tetragonal InGe2NbO8 (#119) / mBJ / calculated band gap: 4.08 eV
rhombohedral Ge3C (#160) / PET-OMat-S (machine-learned potential) (remark: without LO-TO splitting) / top optical phonon: 595 cm-1
hexagonal barium titanate, neutral native titanium interstitial (Ti_{i}), 30 atoms per supercell / PBE0 (remark: doubtful: the moment doesn't fit the electron count, so bands are partly filled on this k-mesh) / calculated widest gap near the Fermi level: 1.436 eV / calculated gap between filled and empty levels: 0.000 eV / net spin moment of the cell: 1.5 μB / largest spin moment on one atom: 1.239 μB; vs measured: BaTiO3 (P4mm): band gap = 3.2 eV (undoped)
rhombohedral scandium aluminate (#161) / HSE / calculated band gap: 6.69 eV
beta-mercury sulfide (#216), arsenic atom occupying a sulfur lattice site (As_{S}), 1 out of 16 / GGA-PBEsol / lattice constant a: 5.893 Å / mean distance from the doped site to its 4 nearest neighbours: 2.539 Å / change in volume per atom: 0.460 %
trigonal lead bromide (#156), ultrathin sheet, number of layers: 1 / rVV10 / electron affinity: 4.45 eV
orthorhombic RuWO5 (#38), (010) surface, 9.8 Å slab / LDA (remark: doubtful: it includes the strain energy of another functional's geometry) / surface energy: 1.19 J/m2
tetragonal Ag3In2Sn (#123) / r²SCAN / lattice constant a: 3.086 Å / lattice constant c: 13.14 Å
CdZnS2 (R3m), Au substituting for Zn, 1 in 7 / LDA (remark: doubtful: the moment doesn't fit the electron count, so bands are partly filled on this k-mesh) / net spin moment of the cell: 0.769 μB / largest spin moment on one atom: 0.177 μB
rhombohedral Hf3N2 (#160), (11-20) surface, 8.0 Å slab / GGA-PBE / density of states within about 0.2 eV of the Fermi level: 0.640 states/eV per atom
orthorhombic Fe5Co2 (#69), zinc atom occupying a cobalt lattice site (Zn_{Co}), Zn doping level: 12.5% / GGA-PBE / lattice constant a: 2.850 Å / lattice constant b: 4.022 Å / lattice constant c: 28.20 Å / mean distance from the doped site to its 8 nearest neighbours: 2.488 Å / change in volume per atom: 0.415 %
monoclinic Li3AlGa2S6 (#5), ultrathin sheet, layer count 2 / PBE+D3 / electron affinity: 4.47 eV